Compound  Symmetry  Case  Functional  Longest Re bond length in the first coordination shell [angstrom]  avg. transverse strain ε_T [%]
orthorhombic Re3B  Cmcm  +3% axial strain in the [010] direction  PBE  2.269  -0.940